crystal, symmetry, system, method, length of the most stretched W–W bond at 12.5% tensile strain [Å], length of the most stretched W–W bond at 15% tensile strain [Å], length of the most stretched W–W bond at 17.5% tensile strain [Å], length of the most stretched W–W bond at 20% tensile strain [Å]
tungsten, "Im-3m, no. 229", "relaxed [100] tensile loading at a fixed hydrostatic pressure of −2 GPa, stress and strain measured from equilibrium at that pressure", DFT (r2SCAN), 3.570, 3.650, 3.729, 3.808